{"formula": "alpha-alumina", "case": "vacancy–vacancy complex (v_O–v_O), charge -1, spin 1/2, about Ci symmetry, nucleus: Al with 3 O at 1.88 to 2.06 Å, with the most spin, mean of 2 alike", "xc": "PBEsol on HSE06 geometries", "remark": "the isotropic part lacks core polarization", "a_iso(²⁷Al) [MHz]": 243, "²⁷Al anisotropic hyperfine constant b (A∥ = a + 2b) [MHz]": 22.2}
{"formula": "reaction Mo(N(CH3)2)2* → Mo(N(CH3)2)* + N(CH3)2* on Mo/N-terminated β-Mo2N(001)", "xc": "r2SCAN+rVV10//rev-vdW-DF2", "remark": "this method puts whole depositions too far uphill", "reaction energy for separately adsorbed reactants and products [eV]": 1.00}
{"formula": "Cl2O → ClO + Cl (gas phase)", "xc": "ωB97M-V//ωB97X-D3(BJ)", "remark": "not checked against measurements", "bond dissociation energy at 0 K [eV]": 1.45}
{"formula": "non-crystalline Ga-Zn oxide of metal composition Ga:Zn = 1:1", "case": "Zn atom (bonded to 4 O and 1 H; to 4 O without the defect; 1.76 Å from the defect) at interstitial H (charge -1; as H on metal; nearest metals Zn at 1.7 Å, Zn at 1.8 Å, Ga at 2.5 Å, Zn at 3.1 Å and Ga at 3.3 Å)", "xc": "DFT (r2SCAN)", "remark": "such values missed their lab check; a learned potential made the glass; usually not the lowest form at this charge", "C_Q (e²qQ/h) of ⁶⁷Zn [MHz]": 14.4, "EFG asymmetry parameter η": 0.58}
{"formula": "HfO2 (polar orthorhombic, No. 29) doped with Ta on 12.5% of cation sites and N on 6.25% of anion sites", "case": "stress-free, one quasi-random Hf28Ta4O60N4 cell, single domain, axis 1 the long one and 3 along the polarization as counted from fluorite", "xc": "DFT (r2SCAN)", "remark": "not checked against measurements", "elastic modulus C44 [GPa]": 96, "elastic modulus C55 [GPa]": 93, "elastic modulus C66 [GPa]": 135}
{"formula": "gas-phase reaction e + C2HF → CH⁺ + CF + 2e", "case": "parent molecule: fluoroacetylene", "xc": "CCSD(T)//ωB97X-D3(BJ)", "reaction threshold energy from thermochemistry at 0 K [eV]": 18.02}
{"formula": "amorphous TiO2 with 4.1 OH per nm²", "case": "reaction C4H12NOSi* + H2 → C4H13NOSi + H* at a full inhibitor layer of bis(dimethylamino)dimethylsilane (bound by SiMe2(NMe2)2 + H* → SiC4H12N* + C2H7N; 2.0 per nm²), 1.46 nm² cell, gas at 10 Pa", "xc": "transition-state theory on r2SCAN+rVV10", "remark": "this method missed its lab check on layers' densities and losses; one patch of a glass that a learned potential made; the loss may only thin the layer", "log10 of net reaction events per site per second at 150 °C, disregarding competing reactions": -21.5, "log10 of net reaction events per site per second at 250 °C, disregarding competing reactions": -15.6, "log10 of net reaction events per site per second at 350 °C, disregarding competing reactions": -11.7, "log10 of net reaction events per site per second at 450 °C, disregarding competing reactions": -9.1}
{"formula": "non-crystalline In-Zn oxide of metal composition In:Zn = 1:1", "case": "Zn atom (bonded to 4 O at 1.93 to 2.02 Å) (the lower in coupling of 2 such), defect-free, quenched sample 1", "xc": "LAK on r2SCAN geometries", "remark": "such values missed their lab check; a learned potential made the glass", "C_Q (e²qQ/h) of ⁶⁷Zn [MHz]": -16.9}